DFT results

We ran LAK on r2SCAN geometries on an O atom (bonded to 3 In and 1 Zn; 2.55 Å from the defect) at an O vacancy holding one H (charge -1; as H on metal; the missing O was bonded to 3 In; nearest metals In at 1.9 Å, In at 2.0 Å, In at 2.7 Å, Zn at 3.0 Å and Zn at 3.1 Å) in In-Zn-O in the amorphous phase (In:Zn at. ratio 2:1) (remark: such values missed their lab check; a learned potential made the glass; it may ionize in a larger cell; metals trap two of the electrons, and in HSE06 such forms are almost never as stable as charge +1) and found that its electric quadrupole coupling constant C_Q of the O-17 nucleus is 4.41 MHz.

When the band of the O-H stretch of OH bonded to Si (2 modes per cell) at the reacting site after the step Ga-O-H* + HfCl4 → Ga-O-HfCl3* + HCl (earlier: GaMe3 binds at O-H and loses Me as CH4, then H2O replaces the grafted group's Me with OH, releasing CH4 (twice)) on OH-terminated α-cristobalite SiO$_{2}$(101) with 4.9 single Si-OH groups per nm² (computational cell 1.6 nm² in area) is calculated with r2SCAN+rVV10 (remark: such values missed their lab check in r2SCAN+rVV10; the product may have lower forms), the harmonic band position averaged over modes with intensities as weights is 3810 cm-1, the anharmonic wavenumber estimated from a Morse potential is 3624 cm-1 and the harmonic wavenumber ν̃ of the deuterated analogue (D instead of H) is 2775 cm-1.

We ran HSE on Au on Si's site next to interstitial Mn in diamond cubic Si (space group Fd-3m) (charge -1, spin 5/2, about C3v symmetry, nucleus: Si with 4 Si at 2.36 Å, 4.51 Å from the atom with the most spin, mean of 3 alike) (remark: sensitive to the k-mesh; the isotropic part lacks core polarization) and found that its ²⁹Si A-tensor principal component of least magnitude is -1.49 MHz, its ²⁹Si hyperfine parameter A$_{2}$ (principal values ordered by magnitude) is -1.59 MHz and its ²⁹Si principal hyperfine coupling constant of largest magnitude is -2.18 MHz.

We ran HSE on nickel incorporated on the magnesium sublattice (NiMg) in ordered Mg$_{0.75}$Cd$_{0.25}$Te (space group P$\bar{4}$3m, cubic) (atomically ordered alloy) (remark: this method missed its lab check on levels) and found that its zero-phonon line (ZPL) for hole capture at q = -1 is 1.68 eV, its relaxation energy for hole capture in charge state -1 is 0.20 eV, its average vibrational quantum for hole capture by a center of charge -1 is 24 meV, its HR factor S, lower limit (h⁺ capture, charge state -1) is 8.6, its classical barrier for nonradiative hole capture in charge state -1 is 2.68 eV and its photoluminescence peak energy for radiative recombination of a valence-band hole with the defect in charge state -1 is 1.48 eV.

When the recoil ejection of HfF(OH) from the surface of amorphous HfO2 with 6.7 OH per nm², then modified (added HF: 1.7 per nm²) (HfF(OH) given 10.69 eV along the outward surface normal as one unit, bound by 4 Hf-O bonds, Hf 2.06 Å beneath the top atom, 1.19 nm² cell, T = 0 K, one MD run, leaving fragment counted as the kicked atoms and any ligands that stayed on them, without those that detached) is calculated with r2SCAN molecular dynamics (remark: may be off, as the trajectory didn't conserve energy well; a learned potential made the glass), the total on-site magnetic moment of the departing fragment's atoms at 17.8 fs is 0.00 Bohr magnetons, the total on-site magnetic moment of the departing fragment's atoms at 37.3 fs is 0.00 Bohr magnetons, the total on-site magnetic moment of the departing fragment's atoms at 64.3 fs is 0.00 Bohr magnetons, the total on-site magnetic moment of the departing fragment's atoms at 106.3 fs is 0.00 Bohr magnetons, the total on-site magnetic moment of the departing fragment's atoms at 155.8 fs is 0.00 Bohr magnetons and the total on-site magnetic moment of the departing fragment's atoms at 210.41 fs is 0.00 Bohr magnetons.

When the recoil ejection of MoH from the surface of initially bare Mo(110), then modified (added H: 7.2 per nm²) (kick along the outward normal to the group MoH as a whole with ligands that it shared with its neighbours, which has 10 Mo-Mo, 1 Mo-H and 2 H-Mo bonds to the surface and whose Mo lies 1.11 Å below the highest atom, 0.84 nm² cell at 0 K, one trajectory after a recoil of 8.089 eV, the departing fragment being the kicked atoms with any ligands that hung on them, less any that have broken away) is calculated with r2SCAN molecular dynamics, the restoring (binding) force on the ejecting fragment at 145.93 fs is 0.31 eV/Å and the restoring (binding) force on the ejecting fragment at 196.18 fs is 0.17 eV/Å.

When an O atom (neighbours Zn at 1.91 Å (which has 4 O), In at 2.06 Å (5 O), In at 2.14 Å (4 O); 3.15 Å from the defect) at an O vacancy (charge 0; the missing O was bonded to 1 In and 3 Zn; nearest metals In at 1.4 Å, Zn at 1.9 Å, Zn at 2.0 Å, Zn at 2.2 Å and Zn at 3.2 Å) in amorphous InGaZnO_x (In/Ga/Zn molar ratio 2/1/3) (broadening of 1 eV, energy axis shifted so the ZnO peak matches experiment) is calculated with r2SCAN with a full core hole (remark: such values missed their lab check; a learned potential made the glass), the X-ray absorption onset E$_{onset}$ at the O K edge (0.25 Mb criterion) is 531.34 eV, the center of gravity of the O K-edge absorption from 528 to 548 eV is 538.26 eV, the E$_{peak}$ (O K-edge XAS, peak 1 of 4) is 533.1 eV, the E$_{peak}$ (O K-edge XAS, 2nd of 4 peaks) is 536.7 eV, the energy of the 3rd of 4 absorption maxima at the oxygen K edge is 540.6 eV and the energy of the 4th of 4 peaks in the oxygen K-edge X-ray absorption spectrum is 544.4 eV.

When the etch step SF4(g) → F (on 1 Al) + SF3 (on 1 O) (SF4 breaking its S-F bond) on clean a-Al$_{2}$O$_{3}$ surface (simulation box with 1.11 nm² in-plane area) is calculated with HSE06-D3(BJ)//r2SCAN+rVV10 (remark: not checked against measurements; one patch of a glass that a learned potential made), the reaction energy from separated reactants to product is -2.13 eV.